Calculated properties

Compound  Symmetry  Case  Method  Calculated band gap [eV]
ScNi<sub>2</sub>Sb  Fm-3m  (110)-oriented surface, 4.4 Å film  LDA  0.00
Ba<sub>4</sub>SbTe<sub>2</sub>Br  I4/mmm  (100)-oriented surface, 13.8 Å film  HSE06  1.34
Ba<sub>4</sub>Mg<sub>5</sub>La  P4/mmm  (110)-oriented surface, 8.9 Å film  PBEsol  0.00
RhPt<sub>2</sub>Zn  R-3m  (11-20)-oriented surface, 9.6 Å film  HSE06  0.00